compound & system & theory & remark & V(r = 0.6 Å) [eV] & V(r = 0.7 Å) [eV] & V(r = 0.8 Å) [eV] & V(r = 0.9 Å) [eV] & V(r = 1 Å) [eV] & V(r = 1.1 Å) [eV] \\
\hline
pair of neutral Sc and Rb atoms in vacuum & zero of energy at infinitely separated atoms, lowest electronic state obtained & scalar-relativistic r²SCAN & not checked against measurements & 790.9 & 494.6 & 318.4 & 207.1 & 136.6 & 92.71 \\